HSE06 ΔSCF on r²SCAN+rVV10 geometries run on non-crystalline Al2O3 carrying 7.2 OH per nm² of surface, F atom (bonded to C, and to Al of the surface) of intact adsorbed CH3F, adsorbed at an areal density of 0.90/nm² (remark: not checked against measurements; one small patch, and a learned potential made the glass; the surface is metastable, as it has a lower form) finished: ΔBE(F 1s) vs. F bonded to C in CH3F(g) = 0.42 eV
HSE06 ΔSCF on r²SCAN+rVV10 geometries run on α-cristobalite SiO2(101) with 4.9 Si-CH3 per nm², F atom (in F2N; bonded to N; one of 2 alike) of reacted NF3 (split into CH3F2N (with CH3 from the slab, with no bond to the surface) and F (on Si)), coverage 0.61 per nm² (remark: not checked against measurements; other products may be lower) finished: ΔBE(F 1s) vs. F bonded to N in NF3(g) = -2.88 eV